Rb4U3O8(AsO4)2 [P21/m]
functional: DFT (r2SCAN)
electrons per atom (filled shells, Rb 4p): 6.0
band centre from the valence band top (filled shells, Rb 4p): -8.78 eV
electrons per atom (filled shells, U 6d): 1.7
band centre from the valence band top (filled shells, U 6d): -3.26 eV
electrons per atom (filled shells, U 5f): 2.5
band centre from the valence band top (filled shells, U 5f): -1.80 eV

K2PuHfTe4 [P2/m]
functional: r²SCAN+rVV10
electrons per atom (filled shells, K 3p): 6.0
band centre from the Fermi level (filled shells, K 3p): -15.30 eV
electrons per atom (filled shells, Pu 6d): 2.1
electrons per atom (filled shells, Pu 5f): 5.6
band centre from the Fermi level (filled shells, Pu 5f): -0.87 eV
electrons per atom (filled shells, Hf 5d): 2.7

LaPt4Ga [Cmmm]
functional: DFT (r2SCAN)
electrons per atom (filled shells, La 5d): 2.0
band centre from the Fermi level (filled shells, La 5d): -3.41 eV
electrons per atom (filled shells, La 4f): 0.2
band centre from the Fermi level (filled shells, La 4f): -2.39 eV
electrons per atom (filled shells, Pt 5d): 9.0
band centre from the Fermi level (filled shells, Pt 5d): -3.36 eV

tetragonal NdNi₂P₂ [#139]
functional: DFT (r2SCAN)
electrons per atom (filled shells, Nd 5d): 2.5
electrons per atom (filled shells, Ni 3d): 8.9
band centre from the Fermi level (filled shells, Ni 3d): -2.38 eV
electrons per atom (filled shells, P 3p): 3.7
band centre from the Fermi level (filled shells, P 3p): -4.94 eV

orthorhombic BaTb₂NiO₅ [#71]
functional: r²SCAN+U
electrons per atom (filled shells, Ba 5p): 5.9
band centre from the valence band top (filled shells, Ba 5p): -11.87 eV
electrons per atom (filled shells, Tb 5d): 1.3
band centre from the valence band top (filled shells, Tb 5d): -3.07 eV
electrons per atom (filled shells, Ni 3d): 8.2
band centre from the valence band top (filled shells, Ni 3d): -2.93 eV

rhombohedral Na₃Np₃PuS₈ [#166]
functional: DFT (r2SCAN)
electrons per atom (filled shells, Np 6d): 2.0
electrons per atom (filled shells, Np 5f): 4.1
band centre from the Fermi level (filled shells, Np 5f): -0.88 eV
electrons per atom (filled shells, Pu 6d): 2.2
electrons per atom (filled shells, Pu 5f): 5.2
band centre from the Fermi level (filled shells, Pu 5f): -1.02 eV

orthorhombic ZrRuB₄ [#55]
functional: DFT (r2SCAN)
electrons per atom (filled shells, Zr 4d): 2.8
band centre from the Fermi level (filled shells, Zr 4d): -4.19 eV
electrons per atom (filled shells, Ru 4d): 7.1
band centre from the Fermi level (filled shells, Ru 4d): -3.80 eV
electrons per atom (filled shells, B 2p): 2.5
band centre from the Fermi level (filled shells, B 2p): -5.57 eV

orthorhombic Zr₅GeBi₂ [#55]
functional: DFT (r2SCAN)
electrons per atom (filled shells, Zr 4d): 3.2
band centre from the Fermi level (filled shells, Zr 4d): -1.83 eV
electrons per atom (filled shells, Ge 4s): 1.4
band centre from the Fermi level (filled shells, Ge 4s): -8.98 eV
electrons per atom (filled shells, Ge 4p): 3.0
band centre from the Fermi level (filled shells, Ge 4p): -2.79 eV

trigonal palladium(II) fluorosulfate [#147]
functional: r²SCAN+rVV10
electrons per atom (filled shells, F 2p): 5.4
band centre from the valence band top (filled shells, F 2p): -5.87 eV

Li4GeV2SiO10 [P-4m2]
functional: r²SCAN+U
electrons per atom (filled shells, Si 3p): 0.9
band centre from the valence band top (filled shells, Si 3p): -5.47 eV
electrons per atom (filled shells, O 2p): 5.1
band centre from the valence band top (filled shells, O 2p): -3.91 eV

Ba2Au6InGe [C2/m]
functional: DFT (r2SCAN)
electrons per atom (filled shells, In 5p): 2.7
band centre from the Fermi level (filled shells, In 5p): -3.03 eV
electrons per atom (filled shells, Ge 4s): 1.6
band centre from the Fermi level (filled shells, Ge 4s): -8.92 eV
electrons per atom (filled shells, Ge 4p): 3.3
band centre from the Fermi level (filled shells, Ge 4p): -3.63 eV

V5GeSi2 [I4/mcm]
functional: DFT (r2SCAN)
electrons per atom (filled shells, V 3d): 4.0
band centre from the Fermi level (filled shells, V 3d): -2.07 eV
electrons per atom (filled shells, Ge 4s): 1.4
band centre from the Fermi level (filled shells, Ge 4s): -9.78 eV
electrons per atom (filled shells, Ge 4p): 3.2
band centre from the Fermi level (filled shells, Ge 4p): -3.76 eV

hexagonal Hf₃NiGa₂Al₃ [#189]
functional: DFT (r2SCAN)
electrons per atom (filled shells, Hf 5d): 3.1
band centre from the Fermi level (filled shells, Hf 5d): -2.65 eV
electrons per atom (filled shells, Ni 3d): 8.8
band centre from the Fermi level (filled shells, Ni 3d): -2.86 eV
electrons per atom (filled shells, Ga 4s): 1.0
band centre from the Fermi level (filled shells, Ga 4s): -7.70 eV

triclinic RbCoF₄ [#2]
functional: r²SCAN+U
electrons per atom (filled shells, Rb 4p): 6.0
band centre from the valence band top (filled shells, Rb 4p): -7.18 eV
electrons per atom (filled shells, Co 3d): 6.6
band centre from the valence band top (filled shells, Co 3d): -4.27 eV
electrons per atom (filled shells, F 2p): 5.7
band centre from the valence band top (filled shells, F 2p): -2.12 eV

orthorhombic Ho₅PdBi₂ [#62]
functional: r²SCAN+rVV10
electrons per atom (filled shells, Bi 6p): 3.7
band centre from the Fermi level (filled shells, Bi 6p): -3.18 eV

tetragonal ScHf₂Ni₂ [#127]
functional: DFT (r2SCAN)
electrons per atom (filled shells, Sc 3d): 1.8
band centre from the Fermi level (filled shells, Sc 3d): -1.51 eV
electrons per atom (filled shells, Hf 5d): 3.2
band centre from the Fermi level (filled shells, Hf 5d): -2.11 eV
electrons per atom (filled shells, Ni 3d): 8.8
band centre from the Fermi level (filled shells, Ni 3d): -2.32 eV